DFT results

When the second intermediate in the aqueous cleavage of the Si-O bond of Si(OH)3-OH by H3PO4 (no further explicit waters, etchant at 1 mol/L, associative path; at this point: adduct) is calculated with ωB97M-V/SMD//B3LYP-D4, the Si–O(leaving group) Wiberg bond index is 0.31, the net atomic charge of the silicon centre from intrinsic atomic orbitals is 1.91 e and the IAO charge on the leaving O is -0.68 e.

When the fourth transition state in the aqueous cleavage of the Si-O bond of SiF3-OHf(OH)3 (a cluster model of a silicate of Hf) by HF2⁻ (3 further explicit waters, etchant at 1 mol/L, associative path; at this point: Si-O breaks) is calculated with ωB97M-V/SMD//B3LYP-D4, the Si–O(leaving group) Wiberg bond index is 0.03, the net atomic charge of the silicon centre from intrinsic atomic orbitals is 2.09 e and the IAO charge on the leaving O is -0.87 e.

We ran ωB97M-V/SMD//B3LYP-D4 on the first intermediate in the aqueous cleavage of the Si-O bond of Si(CH3)(OH)2-OSiH3 (a cluster model of a low-k organosilicate) by H2O2 (keeping its O-O bond) (3 further explicit waters, etchant at 1 mol/L, associative path; at this point: adduct) and found that its Si–O(leaving group) Wiberg bond index is 0.56, its net atomic charge of the silicon centre from intrinsic atomic orbitals is 1.77 e and its IAO charge on the leaving O is -1.04 e.

We ran ωB97M-V/SMD//B3LYP-D4 on the second transition state in the aqueous cleavage of the Si-O bond of Si-OH at a corner of the cube Si8O12, whose other corners bear H (a cluster model of SiO2) by water (helped by H3PO4) (3 further explicit waters, etchant at 1 mol/L, associative path; at this point: Si-O breaks) and found that its Si–O(leaving group) Wiberg bond index is 0.21, its net atomic charge of the silicon centre from intrinsic atomic orbitals is 1.91 e and its IAO charge on the leaving O is -0.75 e.

We ran ωB97M-V/SMD//B3LYP-D4 on the intermediate (INT) along the aqueous-phase pathway for Si–O bond breaking by the OH⁻ anion in the Si(OSiH₃)(OH)₂-OSiH₃ cluster model of SiO₂ (no further explicit waters, etchant at 1 mol/L, associative path; at this point: adduct) and found that its Si–O(leaving group) Wiberg bond index is 0.53, its net atomic charge of the silicon centre from intrinsic atomic orbitals is 1.85 e and its IAO charge on the leaving O is -1.05 e.

We ran ωB97M-V/SMD//B3LYP-D4 on the first intermediate in the aqueous cleavage of the Si-O bond of Si(C(CH3)3)(OH)2-OSiH3 (a cluster model of a low-k film or a silane's monolayer) by HF with H3O⁺ (3 further explicit waters, etchant at 1 mol/L, its parts already together, associative path; at this point: adduct) and found that its Si–O(leaving group) Wiberg bond index is 0.71, its net atomic charge of the silicon centre from intrinsic atomic orbitals is 1.79 e, its IAO charge on the leaving O is -1.01 e and its Wiberg index of the Si–F bond just formed is 0.50.

When the second intermediate in the aqueous cleavage of the Si-O bond of Si(C6H5)(OH)2-OSiH3 (a cluster model of a low-k film or a silane's monolayer) by water (3 further explicit waters, in pure water, associative path; at this point: adduct) is calculated with ωB97M-V/SMD//B3LYP-D4, the Si–O(leaving group) Wiberg bond index is 0.44, the net atomic charge of the silicon centre from intrinsic atomic orbitals is 1.77 e and the IAO charge on the leaving O is -0.97 e.

When the fourth intermediate in the aqueous cleavage of the Si-O bond of SiF3-OSiH3 (a cluster model of SiO2) by NH2OH (by its O) (3 further explicit waters, etchant at 1 mol/L, associative path; at this point: adduct) is calculated with ωB97M-V/SMD//B3LYP-D4, the Si–O(leaving group) Wiberg bond index is 0.49, the net atomic charge of the silicon centre from intrinsic atomic orbitals is 1.92 e and the IAO charge on the leaving O is -0.96 e.